According to HSE06, Zr<sub>2</sub>Zn<sub>3</sub>(100) (Fdd2) (6.9 Å film) has a calculated band gap E<sub>g</sub> of 0.0 eV.
At the PBEsol level, La<sub>3</sub>InGe(110) (Fmmm) (5.8 Å film) shows a calculated band gap E<sub>g</sub> of 0.0 eV.